Simulation summary

Calculations on a (001) slab of K (potassium metal) (about 8 Å thick) with DFT (PBEsol) yield an electron work function of 2.14 eV.

Calculations on In2Al3As4Sb (11-20) (R3m) (8.5 Å film) with DFT (PBE) yield a calculated band gap of 1.12 eV.

With PBE+D3(BJ), we obtain for neutral selenium on the zirconium site (SeZr) in ZrSSe (P63mc) (24-atom cell, from the pure elements) a formation energy E_f of 4.67 eV.

Calculations on W4BO (I-4m2) with PET-OMat-S (machine-learned potential) yield an atomic volume of 13.7 A^3/atom.

Calculations on ZnNi2O4 spinel with DFT (PBE) yield a net spin moment of 0.29 μB per atom.

With DFT (PBEsol), we obtain for Sb2InP3 (11-20) (P-6m2) (6.9 Å film) (remark: doubtful) an electronic DOS in a window of about ±0.2 eV centered on the Fermi energy of 0.301 states/eV per atom.

With AM05, we obtain for AlB3P4 (P-43m) an atomic volume of 13.9 A^3/atom.

With DFT (PBE), we obtain for moncheite (platinum ditelluride) (remark: doubtful) a mean Fermi velocity ⟨vF⟩ of 5.328 10⁵ m/s.

When SnS2 (P-3m1) is measured, the electron affinity is 4.24 eV. With WC, we obtain for a (110)-oriented surface of SnS2 (tin(IV) sulfide) (I-42d) (13.6 Å film) an electron affinity of 5.04 eV.

With GW (G₀W₀@PBE), we obtain for Ba2SeS (P4/mmm) a calculated band gap of 3.24 eV.

With DFT (PBE), we obtain for a substitutional germanium impurity at the aluminum site (GeAl) (site 2 of 5) in NbWAl10 (P312) (1 in 30) a substitutional energy of 0.45 eV.

With PBEsol+D3(BJ), we obtain for a two-dimensional crystal of MgCdHg2Br8 a VBM depth below vacuum of 6.92 eV.